DFT results

Q: What does a photodiode's simulation (drift-diffusion, with HSE06's gap and AMSET on r2SCAN's bands) give for ScSbO4 (P2/c) (wavelength: 193, thickness: 2000, diameter: 80, bias: 5, gap: HSE06, bands: semilocal)?
A: The PD bandwidth is 5.49 GHz, the quantum efficiency η at λ = 193 nm is 100 %, the bandwidth-efficiency product (BEP) is 5.49 GHz and the saturation current density J_sat is 600.6 A/cm².

Q: What does a photodiode's simulation (drift-diffusion, with HSE06's gap and AMSET on r2SCAN's bands) give for CuMg2AlTe4 (I-4, tetragonal) (wavelength: 355, thickness: 2000, diameter: 80, bias: 5, gap: HSE06, bands: semilocal)?
A: The PD bandwidth is 11.56 GHz, the quantum efficiency η at λ = 355 nm is 100 %, the bandwidth-efficiency product (BEP) is 11.56 GHz and the saturation current density J_sat is 696.8 A/cm².

Task: estimate the a photodiode's simulation (drift-diffusion, with HSE06's gap and AMSET on r2SCAN's bands) result for pyrite-type CdSe2 (Pa-3, cubic) (wavelength: 630, thickness: 500, diameter: 5, bias: 0, gap: HSE06, bands: semilocal).
Answer: PD bandwidth 7.40 GHz, quantum efficiency η at λ = 630 nm 93 %, bandwidth-efficiency product (BEP) 6.86 GHz and saturation current density J_sat 1642.5 A/cm²

Task: estimate the a photodiode's simulation (drift-diffusion from r2SCAN+rVV10 and HSE06, with an input set by hand) result for PbSn3O8 (P2, monoclinic) (wavelength: 355, thickness: 2000, diameter: 50, bias: 3, gap: HSE06, bands: semilocal, shift: 0.6) (remark: with an input set by hand).
Answer: PD bandwidth 10.13 GHz, quantum efficiency η at λ = 355 nm 100 %, bandwidth-efficiency product (BEP) 10.13 GHz and saturation current density J_sat 468.2 A/cm²

Q: What does a photodiode's simulation (drift-diffusion from r2SCAN and HSE06, with an input set by hand) give for zincblende cadmium selenide (F-43m, cubic) (wavelength: 630, thickness: 500, diameter: 5, bias: 0, gap: HSE06, bands: semilocal, shift: 0.39) (remark: with an input set by hand)?
A: The PD bandwidth is 16.93 GHz, the quantum efficiency η at λ = 630 nm is 79 %, the bandwidth-efficiency product (BEP) is 13.42 GHz and the saturation current density J_sat is 4347.6 A/cm².

Q: What does a photodiode's simulation (drift-diffusion, with HSE06's gap and AMSET on r2SCAN's bands) give for ternary skutterudite Ge3Ir2Se3 (wavelength: 470, thickness: 500, diameter: 20, bias: 1.2, gap: HSE06, bands: semilocal)?
A: The PD bandwidth is 27.21 GHz, the quantum efficiency η at λ = 470 nm is 100 %, the bandwidth-efficiency product (BEP) is 27.18 GHz and the saturation current density J_sat is 8276.8 A/cm².

Q: What does a photodiode's simulation (drift-diffusion, with HSE06's gap and AMSET on r2SCAN's bands) give for Al2CTe (I-42d, tetragonal) (wavelength: 405, thickness: 400, diameter: 20, bias: 0.8, gap: HSE06, bands: semilocal)?
A: The PD bandwidth is 24.54 GHz, the quantum efficiency η at λ = 405 nm is 51 %, the bandwidth-efficiency product (BEP) is 12.59 GHz and the saturation current density J_sat is 4316.4 A/cm².

Q: What does a photodiode's simulation (drift-diffusion, with HSE06's gap and AMSET on r2SCAN's bands) give for CaO (P63/mmc) (wavelength: 193, thickness: 2000, diameter: 50, bias: 3, gap: HSE06, bands: semilocal)?
A: The PD bandwidth is 6.55 GHz, the quantum efficiency η at λ = 193 nm is 100 %, the bandwidth-efficiency product (BEP) is 6.55 GHz and the saturation current density J_sat is 372.4 A/cm².

Task: estimate the a photodiode's simulation (drift-diffusion, with HSE06's gap and AMSET on r2SCAN's bands) result for ordered Cd0.5Zn0.5CN2 (I212121, orthorhombic) (wavelength: 248, thickness: 2000, diameter: 50, bias: 3, gap: HSE06, bands: semilocal).
Answer: PD bandwidth 0.72 GHz, quantum efficiency η at λ = 248 nm 99 %, bandwidth-efficiency product (BEP) 0.72 GHz and saturation current density J_sat 74.1 A/cm²

Q: What does a photodiode's simulation (drift-diffusion, with HSE06's gap and AMSET on r2SCAN's bands) give for ordered K1.5Na1.5ScIn2O6 (P-3m1, trigonal)?
A: The PD bandwidth is 5.66 GHz, the bandwidth-efficiency product (BEP) is 5.66 GHz, the saturation current density J_sat is 440.8 A/cm² and the quantum efficiency η at λ = 248 nm is 100 %.

Task: estimate the a photodiode's simulation (drift-diffusion, with HSE06's gap and AMSET on r2SCAN's bands) result for Bi6MoO12 (R-3).
Answer: PD bandwidth 1.11 GHz, bandwidth-efficiency product (BEP) 1.11 GHz, saturation current density J_sat 361.7 A/cm² and quantum efficiency η at λ = 355 nm 100 %

Task: estimate the a photodiode's simulation (drift-diffusion, with HSE06's gap and AMSET on r2SCAN's bands) result for ScWN3 (R-3, rhombohedral) (wavelength: 355, thickness: 2000, diameter: 80, bias: 5, gap: HSE06, bands: semilocal).
Answer: PD bandwidth 1.89 GHz, quantum efficiency η at λ = 355 nm 100 %, bandwidth-efficiency product (BEP) 1.89 GHz and saturation current density J_sat 672.3 A/cm²

Q: What does a photodiode's simulation (drift-diffusion, with HSE06's gap and AMSET on r2SCAN's bands) give for In2Si2O7 (Fd-3m) (wavelength: 248, thickness: 2000, diameter: 80, bias: 5, gap: HSE06, bands: semilocal)?
A: The PD bandwidth is 5.09 GHz, the quantum efficiency η at λ = 248 nm is 100 %, the bandwidth-efficiency product (BEP) is 5.09 GHz and the saturation current density J_sat is 725.1 A/cm².

Task: estimate the a photodiode's simulation (drift-diffusion, with HSE06's gap and AMSET on r2SCAN's bands) result for K2MgH4 (I4/mmm, tetragonal) (wavelength: 248, thickness: 2000, diameter: 50, bias: 3, gap: HSE06, bands: semilocal).
Answer: PD bandwidth 12.17 GHz, quantum efficiency η at λ = 248 nm 100 %, bandwidth-efficiency product (BEP) 12.12 GHz and saturation current density J_sat 930.7 A/cm²

Task: estimate the a photodiode's simulation (drift-diffusion, with HSE06's gap and AMSET on r2SCAN's bands) result for BaCd4Se2S3 (P-4m2, tetragonal) (wavelength: 355, thickness: 2000, diameter: 80, bias: 5, gap: HSE06, bands: semilocal).
Answer: PD bandwidth 5.80 GHz, quantum efficiency η at λ = 355 nm 100 %, bandwidth-efficiency product (BEP) 5.80 GHz and saturation current density J_sat 413.9 A/cm²

Q: What does a photodiode's simulation (drift-diffusion from r2SCAN and HSE06, with an input set by hand) give for Rb2MgH4 (I4/mmm, tetragonal) (wavelength: 248, thickness: 2000, diameter: 50, bias: 3, gap: HSE06, bands: semilocal, shift: 0.27) (remark: with an input set by hand)?
A: The PD bandwidth is 13.01 GHz, the quantum efficiency η at λ = 248 nm is 100 %, the bandwidth-efficiency product (BEP) is 13.01 GHz and the saturation current density J_sat is 836.9 A/cm².

Q: What does a photodiode's simulation (drift-diffusion, with HSE06's gap and AMSET on r2SCAN's bands) give for bixbyite yttrium oxide (wavelength: 193, thickness: 2000, diameter: 50, bias: 3, gap: HSE06, bands: semilocal)?
A: The PD bandwidth is 6.37 GHz, the quantum efficiency η at λ = 193 nm is 100 %, the bandwidth-efficiency product (BEP) is 6.37 GHz and the saturation current density J_sat is 640.3 A/cm².

Q: What does a photodiode's simulation (drift-diffusion, with HSE06's gap and AMSET on r2SCAN's bands) give for Lu4In2O9 (P-3c1, trigonal) (wavelength: 213, thickness: 1200, diameter: 40, bias: 3, gap: HSE06, bands: semilocal)?
A: The PD bandwidth is 15.15 GHz, the quantum efficiency η at λ = 213 nm is 100 %, the bandwidth-efficiency product (BEP) is 15.15 GHz and the saturation current density J_sat is 2360.9 A/cm².

Q: What does a photodiode's simulation (drift-diffusion, with HSE06's gap and AMSET on r2SCAN's bands) give for Lu3InO6 (R-3, rhombohedral) (wavelength: 193, thickness: 1200, diameter: 40, bias: 3, gap: HSE06, bands: semilocal)?
A: The PD bandwidth is 15.43 GHz, the quantum efficiency η at λ = 193 nm is 100 %, the bandwidth-efficiency product (BEP) is 15.43 GHz and the saturation current density J_sat is 2132.8 A/cm².

Q: What does a photodiode's simulation (drift-diffusion from r2SCAN+rVV10 and HSE06, with an input set by hand) give for InGeAsS (P3m1, trigonal) (wavelength: 580, thickness: 500, diameter: 5, bias: 0, gap: HSE06, bands: semilocal, shift: 0.1) (remark: with an input set by hand)?
A: The PD bandwidth is 50.92 GHz, the quantum efficiency η at λ = 580 nm is 88 %, the bandwidth-efficiency product (BEP) is 44.90 GHz and the saturation current density J_sat is 8979.6 A/cm².